Simulation summary

The (110) surface plane of Ni<sub>4</sub>Fe<sub>3</sub>Mn<sub>3</sub> (P4/mmm) (film thickness 5.2 Å) was studied in DFT-r2SCAN, where its net moment equals 2.34 μB/atom.